Simulation summary

compound & space group & system & functional & remark & defect formation energy [eV] \\
\hline
monoclinic Al₃N₂P & No. 8 & neutral missing nitrogen atom (site 4 of 4), relative to the pure elements, supercell of 36 atoms & r2SCAN & - & 4.42 \\
rhombohedral Y₈SiBi₃Te₄ & No. 166 & neutral missing tellurium atom (site 1 of 2), relative to the pure elements, supercell of 32 atoms & MACE-MPA-0 (machine-learned potential) & - & 3.51 \\
Au3Ag5In4 & P3m1 & neutral Ag vacancy (next to 9 Ag and 3 In), 48-atom cell, from the pure elements & HSE06 & doubtful: it includes the strain energy of another functional's geometry & 0.60 \\
TaNb7P8 & Amm2 & neutral Nb vacancy (site 4 of 5), 32-atom cell, from the pure elements & SevenNet-l3i5+D3(BJ) (machine-learned potential) & - & 3.58 \\
CsAlCl4 & Pnma & neutral Al vacancy, 24-atom cell, from the pure elements & PBEsol & doubtful: the cell, or its vacuum, may be too small for this result & 7.56 \\
Ta8Zn & I4/mmm & neutral O interstitial, 27-atom cell, Zn-rich & PBEsol & - & -3.66 \\
monoclinic hafnium niobium carbide (Hf₄NbC₅) & No. 12 & neutral missing hafnium atom (site 1 of 2), relative to the pure elements, supercell of 30 atoms & HSE06 & doubtful: it includes the strain energy of another functional's geometry & 10.48 \\
cubic Cs₃SO₄F & No. 215 & neutral hydrogen in an interstitial position, relative to the pure elements, supercell of 36 atoms & BLYP & doubtful: it includes the strain energy of another functional's geometry & 2.79 \\
rhombohedral Sc-Ir-Ni compound Sc₄IrNi₂ & No. 166 & neutral hydrogen in an interstitial position, relative to the pure elements, supercell of 28 atoms & HSE06 & doubtful: it includes the strain energy of another functional's geometry & -0.69 \\
tetragonal titanium palladium silicide (Ti₂PdSi₂) & No. 127 & neutral antisite silicon on the palladium sublattice, relative to the pure elements, supercell of 30 atoms & r2SCAN & - & 1.84 \\
monoclinic ordered In₀.₇₅Al₀.₂₅As & No. 6 & neutral missing arsenic atom (site 2 of 8), relative to the pure elements, supercell of 32 atoms & LDA & doubtful: it includes the strain energy of another functional's geometry & 2.17 \\
hexagonal nickel zinc germanide (Ni₆Zn₂Ge) & No. 189 & neutral antisite germanium on the nickel sublattice (12-fold site), relative to the pure elements, supercell of 27 atoms & SOGGA & doubtful: it includes the strain energy of another functional's geometry & 0.00 \\